Simulation summary

Compound  Symmetry  System  Theory  Remark  Calculated band gap [eV]  expt.
trigonal ScGa2AlN4  P3m1  (0001) in-plane biaxial strain of +3.6%, no out-of-plane cell relaxation  r²SCAN  -  2.32  -
A-type La2O3  -  -  PBE  -  3.85  band gap 6.0 eV
CdGeO3  R-3c  -  HSE06@PBE  -  2.69  -
tetragonal YSc2InN4  I-4m2  +1.5% (001) biaxial strain  PBEsol  -  0.65  -
tetragonal GeSi2N4  I-42d  -  r²SCAN  -  3.91  -
HfZrTiO6  P3m1  -  PW91  -  1.81  -
tetragonal PbAl2ZrO6  P4/mmm  -  PBE  -  1.85  -
orthorhombic ordered Sn0.2Si0.8C  Imm2  -3% (001) biaxial strain  PBE  -  0.53  -
CaGa2As2  R-3m  -  RPBE  -  0.00  -
alpha-Sn2P2O7  -  -1.5% (001) biaxial strain  PBE0@PBE  -  4.87  -
orthorhombic AgCuCoSn  Pmm2  -  PBE  -  0.00  -
trigonal Mg3PSb  P3m1  at a pressure of 2 GPa  PBE0@PBE  doubtful: the k-points may have missed a band edge, or a crossing of bands  1.87  -